Relaxed structures from a DFT study of an O vacancy near the interface of Al2O3 on As-terminated In0.5Ga0.5As(001)

They can include metastable forms and reference structures, such as a clean host or a free molecule. Learned potentials proposed many of the starting structures, and made any amorphous part.

A periodic cell (Al58As56Ga24H4In24O80), relaxed in r2SCAN:
246
Lattice="11.849 0 0 0 11.7451 0 -0.5169 -0.4714 31.2563" pbc="T T T"
As 0.978 0.739 0.196
As 7.93 2.054 0.231
As 4.136 4.697 0.2
As 8.116 7.722 0.265
As 10.655 4.829 0.41
H 5.247 5.72 0.384
As 0.68 6.493 0.505
As 3.468 9.368 0.633
As 9.6 9.681 0.646
In 11.821 2.743 1.551
In 5.788 8.721 1.554
Ga 2.667 11.475 1.613
Ga 8.52 -0.006 1.741
In 5.722 2.94 1.68
Ga 2.631 5.703 1.906
Ga 9.009 5.929 1.87
In 11.697 8.604 1.892
As 4.117 1.303 3.023
As 10.092 1.377 3.097
As 7.39 4.409 3.115
As 4.187 7.187 3.181
As 7.257 10.164 3.212
As 1.424 4.102 3.299
As 1.399 10.135 3.304
As 10.143 7.277 3.522
Ga 8.699 2.824 4.572
In 5.664 11.658 4.647
Ga 2.854 2.718 4.684
In 5.719 5.716 4.694
Ga 2.811 8.637 4.676
In 11.589 11.617 4.671
In 11.727 5.633 4.781
Ga 8.657 8.746 4.773
As 1.425 1.289 6.132
As 7.331 1.359 6.081
As 4.13 10.146 6.147
As 4.174 4.2 6.169
As 10.026 4.221 6.161
As 1.459 7.181 6.169
As 7.289 7.224 6.167
As 10.042 10.178 6.208
Ga 8.672 -0.09 7.607
In 11.678 2.771 7.603
Ga 2.798 5.698 7.606
Ga 8.675 5.746 7.603
In 11.67 8.652 7.62
Ga 2.763 11.58 7.628
In 5.77 2.766 7.65
In 5.72 8.698 7.652
As 4.145 1.297 9.102
As 10.061 1.328 9.074
As 1.41 4.265 9.072
As 7.33 4.289 9.102
As 4.131 7.173 9.075
As 10.042 7.199 9.087
As 1.409 10.122 9.105
As 7.333 10.182 9.092
Ga 2.778 2.798 10.53
Ga 8.722 2.817 10.523
In 11.623 5.699 10.548
Ga 2.767 8.613 10.547
In 5.752 -0.137 10.613
In 11.652 -0.14 10.553
In 5.701 5.731 10.582
Ga 8.69 8.705 10.556
As 1.381 1.38 11.992
As 7.365 1.406 12.023
As 1.361 7.165 12.008
As 7.302 7.226 12.01
As 4.173 10.046 11.998
As 10.072 10.16 12.045
As 4.12 4.234 12.058
As 10.072 4.205 12.053
Ga 2.784 -0.158 13.305
Ga 8.654 5.711 13.404
Ga 8.756 -0.022 13.482
Ga 2.668 5.664 13.483
In -0.194 8.652 13.509
In -0.171 2.786 13.606
In 5.791 2.839 13.56
In 5.746 8.637 13.602
As 4.13 1.247 14.79
As 1.418 10.25 14.819
As 4.001 7.106 14.934
As 9.962 7.141 14.873
As 7.407 10.273 14.892
As 10.121 1.337 15.149
As 1.382 4.247 15.145
As 7.313 4.421 15.057
Ga 8.774 8.78 16.315
Ga 2.845 8.856 16.265
In 5.609 -0.209 16.368
Ga 2.774 2.521 16.413
Ga 8.69 2.928 16.464
In 11.517 5.787 16.483
In -0.096 -0.235 16.624
In 5.516 5.72 16.583
As 0.748 7.974 17.504
As 6.573 7.978 17.511
H 8.401 0.328 17.731
As 2.115 0.585 17.792
As 7.298 1.37 17.762
As 4.546 3.517 17.768
As 10.633 9.461 17.931
As 4.649 9.597 17.861
As 9.971 4.524 18.245
H 1.073 7.681 18.956
Al 2.996 3.988 19.442
O 9.609 -0.199 19.712
O 1.397 4.703 19.758
O 6.864 5.922 19.826
Al -0.178 3.788 19.862
Al 6.913 7.872 19.906
O -0.009 2.001 19.961
Al 8.619 5.728 19.971
Al 1.562 1.091 20.076
Al 7.46 1.772 20.185
O 6.935 9.649 20.178
O 4.534 0.378 20.326
O 8.769 7.504 20.393
Al 10.392 1.093 20.484
O 9.122 2.373 20.518
Al 8.344 10.694 20.482
O 3.812 5.199 20.56
Al 4.493 1.998 20.747
O 2.732 2.528 20.651
O 6.097 2.823 20.708
Al 5.648 10.863 20.663
Al 5.466 5.781 20.882
O 7.151 0.195 20.96
Al 2.126 5.877 21.05
O 5.454 7.549 21.098
O 1.144 -0.083 21.283
O 2.644 7.551 21.438
O 11.135 3.905 21.59
O 8.723 4.984 21.605
O 0.388 6.428 21.614
Al 9.863 8.258 21.642
O -0.286 8.923 21.837
O 9.145 9.887 21.835
Al 9.327 3.355 22.018
Al 4.154 8.353 22.034
O 4.767 10.064 22.055
O 10.484 0.779 22.261
O 6.229 5.161 22.408
Al 1.09 7.889 22.407
Al 0.665 10.432 22.363
O 4.403 2.689 22.487
Al 6.172 3.361 22.46
O 1.981 4.791 22.505
Al 0.178 5.02 22.636
O 7.789 2.586 22.654
Al 2.699 3.22 22.73
Al 7.916 5.933 22.924
O 9.314 7.172 22.974
O 1.952 9.445 23.059
Al 9.731 10.865 23.18
Al 11.395 1.868 23.332
O 1.223 2.45 23.306
Al 4.827 10.997 23.619
O 5.883 0.774 23.714
O 10.096 3.036 23.678
O 4.117 7.789 23.753
O 11.402 10.76 23.786
O 8.472 0.03 23.987
O 3.51 0.533 24.048
Al 7.475 1.482 23.995
O 1.232 7.343 24.106
O 7.11 7.127 24.201
O 6.084 3.177 24.309
O 11.442 5.196 24.326
Al 4.625 1.959 24.4
O 8.294 4.887 24.398
O 9.092 9.455 24.475
O 6.135 10.061 24.46
O 3.216 3.31 24.612
Al 8.842 7.737 24.607
Al 2.59 8.595 24.592
Al 5.431 7.256 24.807
Al 9.947 4.325 24.913
O -0.05 1.402 25.007
O 3.774 10.032 24.953
Al 7.758 10.45 24.971
Al 6.664 4.63 25.119
Al 1.504 2.411 25.198
O 5.128 5.532 25.267
Al 0.799 6.126 25.33
Al -0.181 -0.29 25.379
Al 2.898 -0.267 25.541
O 7.897 1.669 25.781
Al 3.611 4.643 25.791
O 2.457 5.898 25.934
O 9.597 6.978 25.945
O 1.307 10.717 25.887
Al 5.347 9.951 26.136
O 4.937 1.888 26.226
O 2.445 1.289 26.253
O 0.96 3.669 26.252
O 5.374 8.135 26.344
O 2.251 8.44 26.343
O 10.297 0.027 26.482
O 9.849 3.46 26.451
Al 9.519 1.665 26.59
O 7.272 10.244 26.62
Al 6.544 2.288 26.749
O 6.786 4.059 26.756
O 0.294 6.719 26.925
Al 10.563 7.553 27.281
O 11.157 9.243 27.289
O 3.546 3.835 27.412
Al 1.152 9.55 27.357
Al 3.512 2.014 27.506
Al 2.147 6.969 27.488
Al 1.102 3.63 27.981
Al 5.224 7.584 28.046
Al 10.653 10.825 27.997
O 3.848 6.488 28.225
Al 9.7 3.677 28.313
Al 7.777 9.967 28.286
O 0.497 11.135 28.344
O 9.387 1.903 28.362
O 6.91 1.965 28.406
Al 6.755 4.806 28.355
O 6.605 6.545 28.431
O 8.489 8.401 28.365
Al 4.819 11.127 28.496
O 1.89 2.115 28.593
O 11.361 4.06 28.703
O 1.695 5.256 28.697
O 1.778 8.418 28.677
O 4.474 1.275 28.837
O 8.462 4.867 28.77
O 10.353 6.697 28.849
O 4.726 9.09 28.829
O 9.109 11.081 28.781
Al 3.629 4.853 28.958
O 3.003 10.991 29.043
O 6.607 11.111 29.026
Al 8.457 6.804 29.118
Al 8.009 0.755 29.208
O 5.425 4.04 29.214
Al 1.608 0.437 29.315
Al -0.072 5.694 29.362
Al 3.078 9.26 29.578
Al 5.673 2.286 29.675
H 9.522 9.401 30.477

A periodic cell (Al58As56Ga24H4In24O80, charge +2), relaxed in r2SCAN:
246
Lattice="11.849 0 0 0 11.7451 0 -0.5169 -0.4714 31.2563" pbc="T T T"
As 0.996 0.705 0.246
As 7.918 2.058 0.209
As 4.119 4.698 0.163
As 0.606 6.511 0.216
As 8.289 7.758 0.217
As 10.635 4.805 0.309
H 5.206 5.746 0.347
As 9.71 9.76 0.616
As 3.74 9.498 0.941
In 6.202 8.869 1.417
In -0.002 2.798 1.53
In 5.689 2.977 1.602
Ga 8.571 0.072 1.721
Ga 2.467 5.759 1.664
Ga 9.097 5.923 1.849
In 11.752 8.556 1.795
Ga 2.585 11.606 1.854
As 3.868 7.601 2.661
As 7.38 4.468 3.001
As 4.151 1.392 3.061
As 10.084 1.502 3.069
As 1.432 4.218 3.237
As 1.256 10.193 3.329
As 7.364 10.278 3.254
As 10.183 7.324 3.48
Ga 2.859 2.848 4.642
Ga 8.681 2.917 4.571
Ga 2.723 8.764 4.647
In 5.678 -0.029 4.667
In 11.532 0.037 4.694
In 5.895 5.811 4.669
In 11.735 5.69 4.777
Ga 8.761 8.836 4.762
As 1.444 1.409 6.093
As 7.331 1.447 6.063
As 10.02 4.296 6.144
As 4.176 4.4 6.055
As 1.462 7.257 6.139
As 7.328 7.379 6.149
As 4.114 10.204 6.106
As 10.071 10.278 6.225
Ga 2.765 -0.072 7.599
Ga 8.666 -0.004 7.618
In 11.678 2.849 7.606
In 5.768 2.909 7.591
Ga 2.805 5.816 7.606
Ga 8.685 5.819 7.604
In 11.699 8.742 7.626
In 5.702 8.795 7.659
As 4.149 1.415 9.035
As 1.419 4.357 9.039
As 10.066 1.403 9.066
As 7.327 4.377 9.083
As 4.143 7.254 9.074
As 10.048 7.287 9.059
As 1.428 10.22 9.089
As 7.326 10.268 9.079
Ga 2.776 2.879 10.512
Ga 8.719 2.89 10.518
In 11.623 5.779 10.538
Ga 2.772 8.701 10.546
In 11.652 -0.07 10.559
In 5.742 -0.03 10.588
In 5.701 5.803 10.595
Ga 8.688 8.78 10.552
As 1.386 1.456 11.971
As 7.363 1.479 12.011
As 4.119 4.294 12.046
As 10.073 4.277 12.031
As 1.362 7.243 11.989
As 7.309 7.295 11.999
As 4.182 10.134 11.974
As 10.072 10.22 12.036
Ga 2.781 -0.09 13.296
Ga 8.653 5.771 13.405
Ga 8.748 0.034 13.478
Ga 2.662 5.727 13.471
In -0.199 8.706 13.516
In -0.175 2.85 13.596
In 5.785 2.897 13.566
In 5.746 8.707 13.59
As 4.124 1.3 14.786
As 1.423 10.306 14.805
As 4.004 7.163 14.91
As 9.963 7.187 14.878
As 7.404 10.325 14.889
As 10.121 1.388 15.13
As 1.377 4.306 15.13
As 7.314 4.473 15.052
Ga 8.768 8.825 16.319
Ga 2.842 8.9 16.257
In 5.594 -0.169 16.367
Ga 2.764 2.576 16.407
Ga 8.689 2.969 16.462
In 11.511 5.823 16.498
In -0.099 -0.19 16.611
In 5.502 5.764 16.574
As 0.753 8.014 17.492
As 6.572 8.004 17.516
H 8.394 0.356 17.699
As 7.293 1.399 17.742
As 2.112 0.63 17.782
As 4.53 3.562 17.763
As 10.638 9.505 17.923
As 4.65 9.628 17.859
As 9.977 4.522 18.249
H 1.095 7.739 18.944
Al 2.979 3.984 19.457
O 9.563 -0.219 19.697
O 1.377 4.686 19.8
O 6.84 5.901 19.838
Al -0.191 3.762 19.888
Al 6.891 7.839 19.918
O -0.026 1.971 19.979
Al 8.598 5.699 19.974
Al 1.549 1.062 20.084
Al 7.441 1.746 20.169
O 6.902 9.61 20.203
O 4.484 0.334 20.347
O 8.757 7.472 20.384
Al 10.363 1.063 20.468
O 9.102 2.349 20.515
Al 8.309 10.662 20.473
O 3.79 5.172 20.599
O 2.719 2.513 20.683
O 6.073 2.79 20.708
Al 5.609 10.823 20.667
Al 4.477 1.956 20.76
O 7.115 0.168 20.94
Al 5.447 5.748 20.904
Al 2.103 5.844 21.105
O 5.431 7.512 21.132
O 1.144 -0.124 21.287
O 2.614 7.512 21.519
O 11.122 3.866 21.621
O 8.699 4.945 21.607
Al 9.853 8.22 21.629
O 0.367 6.38 21.7
O -0.29 8.876 21.848
O 9.134 9.849 21.812
Al 9.311 3.32 22.02
Al 4.136 8.307 22.079
O 4.748 10.016 22.082
O 10.462 0.732 22.245
O 6.213 5.121 22.432
Al 0.66 10.384 22.357
O 4.397 2.634 22.503
Al 6.157 3.321 22.461
Al 1.054 7.841 22.49
O 1.978 4.752 22.553
O 7.771 2.549 22.656
Al 2.682 3.164 22.695
Al 0.174 4.955 22.698
Al 7.901 5.889 22.931
O 9.292 7.13 22.96
O 1.927 9.412 23.129
Al 9.719 10.842 23.14
Al 11.381 1.818 23.312
O 1.203 2.415 23.296
Al 4.819 10.939 23.637
O 5.869 0.709 23.721
O 10.078 2.978 23.686
O 4.094 7.772 23.82
O 11.377 10.71 23.767
O 8.454 -0.02 23.963
O 3.473 0.467 24
Al 7.462 1.432 23.98
O 7.103 7.086 24.232
O 1.157 7.34 24.223
O 6.066 3.115 24.322
Al 4.602 1.895 24.375
O 8.277 4.844 24.416
O 11.432 5.134 24.398
O 9.081 9.418 24.47
O 6.105 10.002 24.509
O 3.2 3.234 24.617
Al 8.848 7.702 24.586
Al 2.562 8.556 24.656
Al 5.428 7.225 24.846
Al 9.922 4.255 24.923
O -0.043 1.324 24.977
Al 7.745 10.408 24.955
Al 6.635 4.58 25.115
O 3.758 10.009 25.051
Al 1.496 2.352 25.183
O 5.101 5.491 25.282
Al -0.212 -0.36 25.359
Al 2.779 -0.318 25.442
Al 0.718 6.108 25.443
O 7.911 1.61 25.764
Al 3.578 4.581 25.777
O 9.674 6.979 25.905
O 1.254 10.612 25.895
O 2.405 5.829 25.97
O 2.424 1.198 26.243
O 4.937 1.736 26.203
Al 5.346 9.914 26.202
O 0.966 3.558 26.291
O 5.39 8.09 26.407
O 2.247 8.36 26.425
O 10.34 0 26.53
O 9.832 3.404 26.468
Al 9.515 1.618 26.597
O 7.312 10.253 26.627
Al 6.536 2.201 26.707
O 6.753 3.978 26.748
O 0.274 6.603 27.167
O 3.597 3.722 27.374
Al 10.309 7.666 27.37
O 11.174 9.22 27.378
Al 1.164 9.462 27.426
Al 3.538 1.9 27.47
Al 2.219 6.876 27.529
Al 1.121 3.495 28.011
Al 10.738 10.838 28.046
Al 5.244 7.5 28.088
O 3.895 6.378 28.223
O 8.584 8.316 28.212
Al 9.71 3.618 28.33
Al 6.747 4.711 28.344
Al 7.848 9.913 28.255
O 6.91 1.832 28.359
O 9.4 1.84 28.385
O 0.608 11.053 28.413
O 6.636 6.469 28.452
O 1.942 2.003 28.626
Al 4.862 10.987 28.596
O -0.471 4.033 28.654
O 1.78 5.117 28.666
O 4.475 1.154 28.832
O 8.439 4.772 28.775
O 10.245 6.627 28.826
O 1.826 8.313 28.778
O 9.165 11.019 28.805
Al 3.647 4.727 28.917
Al -0.024 5.767 28.935
O 4.753 8.904 29.032
Al 8.429 6.711 29.076
O 6.669 10.974 29.102
Al 8.04 0.687 29.205
O 5.434 3.932 29.212
O 3.098 10.845 29.348
Al 1.712 0.346 29.408
Al 5.688 2.175 29.625
Al 3.111 9.082 29.72
H 9.616 9.465 30.443

A periodic cell (Al58As56Ga24H4In24O80), relaxed in r2SCAN:
246
Lattice="11.849 0 0 0 11.7451 0 -0.5169 -0.4714 31.2563" pbc="T T T"
As 1.01 0.732 0.209
As 7.931 2.049 0.233
As 4.122 4.666 0.207
As 8.099 7.707 0.275
As 4.532 10.644 0.33
As 10.66 4.848 0.413
H 5.225 5.7 0.38
As 0.674 6.51 0.466
As 9.571 9.678 0.632
In -0.017 2.756 1.533
In 5.804 8.772 1.57
Ga 2.758 11.616 1.644
Ga 8.504 -0.001 1.738
In 5.74 2.94 1.684
Ga 2.595 5.687 1.871
Ga 9.021 5.953 1.88
In 11.677 8.616 1.864
As 4.135 1.408 3.122
As 10.102 1.392 3.073
As 7.407 4.431 3.099
As 4.133 7.262 3.07
As 1.479 10.135 3.191
As 1.414 4.124 3.311
As 7.29 10.174 3.254
As 10.159 7.309 3.529
Ga 8.723 2.849 4.567
In 5.736 5.813 4.603
In 11.666 11.639 4.59
In 5.694 -0.056 4.661
Ga 2.881 2.812 4.735
Ga 2.821 8.681 4.658
In 11.739 5.671 4.787
Ga 8.702 8.801 4.797
As 1.446 1.321 6.116
As 7.358 1.397 6.084
As 7.303 7.266 6.146
As 4.144 10.175 6.14
As 10.04 4.249 6.159
As 4.215 4.32 6.153
As 1.482 7.222 6.161
As 10.119 10.236 6.188
Ga 8.717 -0.052 7.593
In 5.788 2.83 7.624
In 11.692 2.791 7.596
Ga 2.821 5.758 7.615
Ga 8.679 5.773 7.592
In 5.737 8.728 7.647
In 11.699 8.693 7.621
Ga 2.777 11.614 7.621
As 4.166 1.345 9.075
As 10.081 1.361 9.082
As 1.429 4.297 9.054
As 7.345 4.323 9.104
As 4.152 7.217 9.089
As 10.057 7.23 9.068
As 1.433 10.158 9.111
As 7.364 10.215 9.07
Ga 2.792 2.829 10.52
Ga 8.735 2.847 10.527
In 11.636 5.726 10.534
Ga 8.707 8.732 10.547
In 5.773 -0.1 10.586
In 11.668 -0.112 10.56
In 5.715 5.76 10.59
Ga 2.785 8.653 10.558
As 1.399 1.411 11.99
As 7.377 1.43 12.022
As 10.088 4.236 12.05
As 1.372 7.19 12.002
As 7.321 7.254 12.008
As 4.199 10.088 11.992
As 10.085 10.182 12.046
As 4.131 4.257 12.057
Ga 2.8 -0.13 13.306
Ga 8.666 5.735 13.409
Ga 8.764 -0.003 13.485
Ga 2.676 5.687 13.481
In -0.184 8.669 13.513
In -0.161 2.811 13.605
In 5.798 2.857 13.563
In 5.762 8.665 13.598
As 4.139 1.268 14.8
As 1.433 10.27 14.815
As 4.015 7.13 14.926
As 9.973 7.159 14.884
As 7.418 10.292 14.901
As 10.13 1.357 15.149
As 1.389 4.268 15.147
As 7.322 4.439 15.059
Ga 8.784 8.797 16.328
Ga 2.856 8.871 16.265
In 5.616 -0.194 16.377
Ga 2.78 2.543 16.421
Ga 8.695 2.943 16.471
In 11.522 5.797 16.498
In -0.086 -0.22 16.619
In 5.519 5.738 16.583
As 0.762 7.987 17.505
As 6.584 7.987 17.527
H 8.405 0.343 17.736
As 2.118 0.603 17.797
As 7.301 1.383 17.768
As 4.542 3.543 17.776
As 10.649 9.477 17.938
As 4.658 9.607 17.867
As 9.974 4.522 18.256
H 1.099 7.706 18.957
Al 2.988 3.98 19.462
O 9.587 -0.217 19.724
O 1.385 4.689 19.782
O 6.852 5.913 19.845
Al -0.185 3.766 19.878
Al 6.901 7.856 19.929
O -0.018 1.977 19.98
Al 8.609 5.715 19.987
Al 1.556 1.068 20.093
Al 7.445 1.757 20.197
O 6.92 9.628 20.211
O 4.513 0.354 20.343
O 8.765 7.487 20.409
Al 10.378 1.071 20.496
O 9.111 2.353 20.527
Al 8.328 10.676 20.506
O 3.798 5.183 20.591
O 2.724 2.512 20.667
O 6.077 2.802 20.723
Al 5.628 10.839 20.684
Al 4.479 1.97 20.776
Al 5.453 5.765 20.905
O 7.132 0.179 20.968
Al 2.109 5.86 21.083
O 5.436 7.532 21.123
O 1.154 -0.115 21.298
O 2.625 7.529 21.483
O 11.119 3.89 21.6
O 8.708 4.962 21.617
O 0.374 6.413 21.655
Al 9.863 8.236 21.66
O 9.146 9.866 21.846
O -0.288 8.902 21.881
Al 9.316 3.333 22.027
Al 4.136 8.329 22.072
O 4.743 10.041 22.076
O 10.479 0.752 22.27
O 6.218 5.139 22.426
Al 0.675 10.409 22.393
O 4.388 2.66 22.509
Al 6.158 3.34 22.476
O 1.958 4.761 22.529
Al 1.079 7.86 22.475
O 7.775 2.564 22.662
Al 2.683 3.193 22.746
Al 0.156 4.997 22.658
Al 7.91 5.911 22.941
O 9.317 7.142 22.987
O 1.938 9.411 23.121
Al 9.735 10.838 23.197
O 1.213 2.408 23.325
Al 11.381 1.828 23.359
Al 4.809 10.965 23.645
O 5.867 0.745 23.725
O 10.083 3.004 23.684
O 4.104 7.761 23.788
O 11.41 10.763 23.808
O 8.46 0.002 23.98
Al 7.46 1.45 23.996
O 3.498 0.498 24.076
O 7.115 7.11 24.205
O 1.222 7.305 24.178
O 6.073 3.146 24.324
O 11.427 5.164 24.349
Al 4.61 1.929 24.413
O 8.286 4.861 24.415
O 9.096 9.436 24.479
O 6.127 10.029 24.467
O 3.206 3.293 24.625
Al 8.85 7.718 24.617
Al 2.574 8.562 24.667
Al 5.436 7.228 24.814
Al 9.935 4.288 24.92
O 3.763 9.998 24.992
Al 7.752 10.424 24.97
O -0.074 1.396 25.052
Al 6.662 4.591 25.14
Al 1.492 2.402 25.21
O 5.137 5.503 25.284
Al -0.179 -0.309 25.413
Al 0.809 6.04 25.383
Al 2.898 -0.291 25.583
O 7.88 1.633 25.783
Al 3.616 4.622 25.808
O 1.305 10.708 25.941
O 2.485 5.899 25.972
O 9.61 6.971 25.957
O 4.918 1.859 26.242
O 0.964 3.704 26.235
Al 5.351 9.925 26.155
O 2.427 1.281 26.26
O 5.389 8.1 26.348
O 2.248 8.44 26.441
O 10.251 -0.027 26.465
O 9.839 3.42 26.453
Al 9.502 1.623 26.587
O 7.276 10.217 26.62
Al 6.529 2.245 26.755
O 6.78 4.012 26.774
O 0.303 6.648 26.986
Al 10.589 7.527 27.285
O 11.188 9.205 27.336
O 3.538 3.803 27.423
Al 3.496 1.981 27.518
Al 2.149 6.954 27.541
Al 1.21 9.608 27.481
Al 1.092 3.624 27.974
Al 5.225 7.534 28.038
Al 10.591 10.772 27.982
Al 9.685 3.64 28.308
O 3.848 6.45 28.261
Al 7.74 9.94 28.294
O 6.865 1.915 28.415
O 9.354 1.869 28.359
Al 6.742 4.745 28.38
O 6.594 6.486 28.441
O 8.43 8.375 28.389
O 0.383 11.17 28.372
Al 4.797 11.077 28.516
O 1.858 2.107 28.58
O 11.346 4.045 28.686
O 1.697 5.218 28.718
O 2.831 10.893 28.739
O 8.45 4.821 28.787
O 10.319 6.679 28.847
O 1.772 8.362 28.804
O 4.7 9.044 28.779
O 9.073 11.048 28.789
O 4.411 1.206 28.873
Al 3.62 4.811 28.972
O 6.588 11.086 29.031
Al 8.433 6.771 29.112
Al 7.976 0.717 29.21
O 5.404 3.981 29.231
Al 1.554 0.432 29.272
Al -0.085 5.687 29.322
Al 3.09 9.272 29.59
Al 5.635 2.219 29.692
H 9.494 9.386 30.463

A periodic cell (Al58As56Ga24H4In24O80, charge +1, net moment 1 μB), relaxed in r2SCAN:
246
Lattice="11.849 0 0 0 11.7451 0 -0.5169 -0.4714 31.2563" pbc="T T T"
As 0.992 0.758 0.19
As 7.964 2.095 0.245
As 4.138 4.684 0.205
As 4.531 10.633 0.234
H 5.23 5.736 0.335
As 8.146 7.745 0.265
As 10.704 4.909 0.4
As 0.721 6.569 0.464
As 9.617 9.72 0.617
In 0.008 2.809 1.524
In 5.891 8.813 1.543
Ga 2.797 -0.019 1.593
Ga 8.559 0.047 1.742
In 5.783 3.01 1.704
Ga 2.633 5.733 1.869
Ga 9.064 5.999 1.879
In 11.72 8.672 1.866
As 4.183 7.325 3.032
As 4.182 1.45 3.101
As 10.148 1.438 3.071
As 7.457 4.486 3.103
As 1.554 10.195 3.144
As 7.331 10.228 3.24
As 1.449 4.167 3.297
As 10.203 7.355 3.521
In 11.726 -0.068 4.573
Ga 8.763 2.889 4.571
In 5.772 5.872 4.594
Ga 2.868 8.734 4.638
In 5.727 -0.02 4.662
Ga 2.908 2.847 4.724
In -0.074 5.709 4.787
Ga 8.738 8.838 4.791
As 1.484 1.359 6.11
As 7.392 1.437 6.074
As 4.251 4.359 6.127
As 1.526 7.268 6.136
As 7.34 7.309 6.142
As 4.181 10.211 6.134
As 10.077 4.287 6.156
As 10.162 10.277 6.164
Ga 2.811 -0.097 7.62
Ga 8.755 -0.019 7.581
In -0.124 2.824 7.597
In 5.817 2.869 7.615
Ga 2.855 5.795 7.6
Ga 8.711 5.808 7.591
In -0.116 8.727 7.609
In 5.77 8.763 7.65
As 1.463 4.333 9.043
As 4.199 1.38 9.067
As 10.112 1.391 9.075
As 7.375 4.355 9.097
As 4.182 7.246 9.08
As 10.092 7.264 9.058
As 1.463 10.189 9.102
As 7.401 10.25 9.061
Ga 2.819 2.859 10.515
Ga 8.759 2.873 10.524
In 11.664 5.754 10.53
Ga 8.738 8.76 10.543
In -0.156 -0.088 10.557
In 5.802 -0.072 10.581
In 5.74 5.785 10.587
Ga 2.811 8.679 10.553
As 1.424 1.437 11.982
As 7.401 1.454 12.02
As 10.112 4.263 12.044
As 1.398 7.217 11.999
As 7.348 7.279 12
As 4.226 10.113 11.985
As 10.112 10.205 12.045
As 4.155 4.283 12.055
Ga 2.82 -0.11 13.299
Ga 8.686 5.758 13.407
Ga 8.784 0.014 13.483
Ga 2.697 5.71 13.481
In -0.162 8.687 13.515
In -0.141 2.83 13.6
In 5.814 2.875 13.561
In 5.783 8.681 13.592
As 4.153 1.284 14.8
As 1.459 10.286 14.816
As 4.037 7.148 14.929
As 9.994 7.175 14.887
As 7.439 10.302 14.899
As 10.15 1.374 15.143
As 1.407 4.285 15.146
As 7.337 4.456 15.057
Ga 8.805 8.811 16.332
Ga 2.871 8.882 16.274
In 5.629 -0.19 16.365
Ga 2.788 2.555 16.419
Ga 8.709 2.955 16.462
In 11.537 5.807 16.502
In -0.071 -0.209 16.613
In 5.534 5.747 16.586
As 0.779 7.996 17.51
As 6.6 7.992 17.535
H 8.415 0.349 17.727
As 7.31 1.388 17.749
As 2.128 0.616 17.805
As 4.545 3.544 17.79
As 10.669 9.491 17.943
As 4.681 9.62 17.88
As 9.975 4.522 18.254
H 1.119 7.716 18.962
Al 2.971 3.967 19.46
O 9.557 -0.245 19.735
O 1.369 4.668 19.793
Al -0.201 3.742 19.876
O 6.844 5.891 19.855
Al 6.894 7.828 19.937
O -0.04 1.949 19.982
Al 8.604 5.694 19.99
Al 1.535 1.041 20.099
Al 7.421 1.735 20.173
O 6.897 9.593 20.238
O 4.465 0.33 20.359
O 8.757 7.466 20.419
Al 10.348 1.053 20.488
O 9.081 2.334 20.526
Al 8.294 10.651 20.51
O 3.78 5.165 20.601
O 2.698 2.502 20.707
O 6.061 2.781 20.721
Al 5.587 10.808 20.659
Al 4.463 1.952 20.765
O 7.092 0.159 20.948
Al 5.442 5.733 20.906
Al 2.096 5.84 21.094
O 5.425 7.497 21.141
O 1.125 -0.137 21.312
O 2.612 7.514 21.512
O 11.104 3.851 21.605
O 8.694 4.938 21.623
O 0.363 6.388 21.662
Al 9.847 8.218 21.671
O -0.297 8.875 21.893
O 9.12 9.846 21.858
Al 9.288 3.304 22.029
Al 4.133 8.304 22.077
O 4.721 10.017 22.086
O 10.436 0.746 22.271
O 6.198 5.105 22.436
Al 0.647 10.383 22.4
O 4.383 2.624 22.516
Al 6.136 3.309 22.476
O 1.947 4.733 22.537
Al 1.062 7.833 22.49
O 7.748 2.533 22.675
Al 2.661 3.147 22.688
Al 0.142 4.964 22.651
Al 7.89 5.886 22.94
O 9.299 7.124 22.996
O 1.914 9.412 23.176
Al 9.697 10.863 23.17
Al 11.357 1.826 23.347
O 1.193 2.389 23.321
O 10.054 2.986 23.691
Al 4.808 10.933 23.651
O 5.84 0.694 23.774
O 4.09 7.786 23.819
O 11.357 10.744 23.792
O 8.42 -0.018 23.994
O 3.446 0.46 23.998
Al 7.424 1.439 24.019
O 7.092 7.081 24.2
O 1.224 7.261 24.181
O 6.05 3.089 24.344
O 11.411 5.133 24.34
Al 4.572 1.888 24.412
O 8.256 4.83 24.415
O 9.059 9.41 24.536
O 6.11 9.96 24.471
O 3.194 3.243 24.633
Al 8.821 7.69 24.622
Al 2.554 8.521 24.679
Al 5.422 7.182 24.808
Al 9.91 4.28 24.918
O -0.091 1.377 25.042
Al 7.721 10.408 24.991
Al 6.641 4.546 25.137
O 3.773 10.043 25.134
Al 1.476 2.394 25.196
O 5.117 5.462 25.269
Al -0.255 -0.324 25.389
Al 2.742 -0.29 25.445
Al 0.812 5.974 25.371
O 7.854 1.609 25.803
Al 3.605 4.574 25.808
O 1.222 10.662 25.893
O 2.49 5.866 25.975
O 9.572 6.903 25.951
O 2.403 1.238 26.24
O 0.958 3.702 26.221
Al 5.371 9.838 26.159
O 4.89 1.738 26.266
O 5.385 8.044 26.351
O 2.224 8.41 26.436
O 10.21 -0.037 26.467
O 9.821 3.408 26.453
Al 9.471 1.618 26.598
O 7.171 10.26 26.655
Al 6.493 2.201 26.772
O 6.737 3.974 26.777
O 0.291 6.617 26.952
Al 10.579 7.471 27.25
O 11.132 9.167 27.294
O 3.538 3.751 27.428
Al 1.129 9.544 27.422
Al 3.48 1.913 27.541
Al 2.121 6.904 27.533
Al 1.083 3.61 27.964
Al 5.212 7.511 28.048
Al 10.557 10.736 27.965
Al 9.677 3.639 28.302
O 3.828 6.441 28.274
Al 7.699 9.947 28.323
O 0.366 11.101 28.347
O 6.848 1.888 28.43
O 9.346 1.87 28.371
Al 6.738 4.738 28.368
O 6.582 6.476 28.449
O 8.382 8.381 28.374
O 1.833 2.068 28.55
O 11.339 4.029 28.68
O 1.686 5.202 28.704
O 4.676 9.06 28.723
O 8.442 4.817 28.775
O 10.306 6.671 28.832
O 1.708 8.337 28.771
O 2.843 10.913 28.751
O 9.047 11.051 28.773
O 4.406 1.211 28.974
Al 3.615 4.789 28.97
Al 8.422 6.777 29.102
Al 4.777 11.086 29.075
O 6.589 11.072 29.141
Al 1.509 0.402 29.25
Al 7.998 0.741 29.243
O 5.404 3.991 29.231
Al -0.117 5.662 29.353
Al 3.027 9.236 29.518
Al 5.653 2.258 29.729
H 9.551 9.41 30.448
